Simulation summary

crystal, symmetry, theory, computed bandgap energy [eV]
HgAl2O(BO3)2, R32, DFT-HSE06, 4.16
LaCd₃As₃, Ama2, DFT-HSE06, 1.10